{"compound": "LiInTe2", "space_group": "P-3m1", "system": "pressure: 2 GPa", "method": "HSE06 hybrid DFT", "unit-cell edge length a [angstrom]": 4.175, "c lattice constant [angstrom]": 6.771, "ρ [g cm⁻³]": 6.124, "average nearest-neighbor distance ⟨dNN⟩ [angstrom]": 2.941, "minimum first-shell distance around In [angstrom]": 2.954, "longest In bond length in the first coordination shell [angstrom]": 2.954, "lab value": "LiInTe2 (tetragonal, I-42d) at ambient pressure: density = 4.87 g/cm³"}
{"compound": "Ca3Tl3SeS2Cl3", "space_group": "Cm", "system": "ε_[100] = -1%, uniaxial", "method": "rVV10", "average volume per atom [Å^3/atom]": 28.5}
{"compound": "Cu2Al3", "space_group": "P-3m1", "method": "TM", "DOS near EF (about ±0.2 eV) [states/eV per atom]": 0.238}
{"compound": "MgZn3TeSe3", "space_group": "Pm", "method": "r2SCAN meta-GGA", "electron band mass [mₑ]": 0.15}